Task: estimate the hybrid DFT (HSE06) result for FeInAl2 (I4/mmm).
Answer: density of states within about 0.2 eV of the Fermi level 0.178 states/eV per atom, spin polarisation near the Fermi level 62.88 % and largest spin moment on one atom 3.180 μB

Q: What does LDA+SOC give for MgCoO₂ (P4/mmm, tetragonal) (remark: not the ground state)?
A: The density of states within about 0.2 eV of the Fermi level is 1.097 states/eV per atom, the largest spin moment on one atom is 1.966 μB and the largest orbital moment on one atom, in size is 0.156 μB.